Task: estimate the DFT-r2SCAN result for AlGa₂N₆Sc₃ (#8) (pressurized to 16 GPa).
Answer: directionally averaged hole effective mass (harmonic mean) 0.589 mₑ

Q: What does DFT-PBEsol give for Al₃InN₄ (#8) (remark: doubtful)?
A: The directionally averaged hole effective mass (harmonic mean) is 0.800 mₑ.

Task: estimate the DFT-PBEsol result for InSSbTe₂ (#6) (at the lattice parameters of BiSbSTe₂) (remark: doubtful: the gap is so narrow that the bands may be inverted).
Answer: directionally averaged hole effective mass (harmonic mean) 0.267 mₑ

Q: What does WC give for Ba₂O₆TiZr (#225) (remark: doubtful)?
A: The directionally averaged hole effective mass (harmonic mean) is 1.183 mₑ.

Task: estimate the PBE+rVV10L result for O₉Pb₃Ti₂Zr (#8).
Answer: directionally averaged hole effective mass (harmonic mean) 0.512 mₑ

Task: estimate the DFT-PBEsol result for CdTe₄Zn₃ (#156).
Answer: directionally averaged hole effective mass (harmonic mean) 0.227 mₑ

Q: What does DFT-PBEsol give for T2-Al₂C₂Mg (under biaxial strain of -2.4% in the (11-20) plane) (remark: doubtful)?
A: The directionally averaged hole effective mass (harmonic mean) is 0.623 mₑ.

Task: estimate the DFT-PBEsol result for TaNbN2 (Pc) (remark: doubtful).
Answer: directionally averaged hole effective mass (harmonic mean) 0.785 mₑ

Q: What does GLLB-SC give for CN₄Sn₂ (#41)?
A: The directionally averaged hole effective mass (harmonic mean) is 1.090 mₑ.

Q: What does DFT-PBEsol give for Cd₂Mg₂SSeTe₂ (#25)?
A: The directionally averaged hole effective mass (harmonic mean) is 0.295 mₑ.

Q: What does PBE+D3(BJ) give for MgS₅Zn₄ (#160) (under biaxial strain of +3% in the (0001) plane)?
A: The directionally averaged hole effective mass (harmonic mean) is 0.480 mₑ.

Q: What does DFT (LDA) give for NbO₆Pb₂Sc (#25) (remark: doubtful)?
A: The directionally averaged hole effective mass (harmonic mean) is 0.555 mₑ.

Q: What does rev-vdW-DF2 give for BiO₄Sb (#65) (under biaxial strain of +1.6% in the (001) plane)?
A: The directionally averaged hole effective mass (harmonic mean) is 0.730 mₑ, the strain energy is 5.169 meV per atom and the mean in-plane stress (negative in compression) is 3.771 GPa.

Q: What does LAK give for K4AgAuBi2 (C2/m) (+0.5% biaxial strain in the (100) plane)?
A: The directionally averaged hole effective mass (harmonic mean) is 1.238 mₑ.

Task: estimate the PW91 result for Li₄O₅Te (#2) (-4.5% (010) biaxial strain, out-of-plane dimension fixed).
Answer: directionally averaged hole effective mass (harmonic mean) 2.151 mₑ

Task: estimate the DFT-PBEsol result for Al₂LaO₆Y (#123) (remark: doubtful).
Answer: directionally averaged hole effective mass (harmonic mean) 0.829 mₑ